1. YGeTaO$_{6}$ (P312): BLYP (remark: doubtful: it includes the strain energy of another functional's geometry) configurational energy (P-31c ordering taken as zero) 1.837 meV atom⁻¹